We ran r2SCAN meta-GGA on Cr4Y2Ge3C3 (C2/c, #15) and found that its mean atomic volume is 14 Å3/atom.

When Ag2CaGe2 (I4/mmm, #139) is calculated with r2SCAN meta-GGA, the Ca 3d PDOS at EF (states/eV/Ca atom) is 0.20, the Ag 4d PDOS at EF (states/eV/Ag atom) is 0.073, the Ge 4s PDOS at EF (states/eV/Ge atom) is 0.036 and the Ge 4p PDOS at EF (states/eV/Ge atom) is 0.39.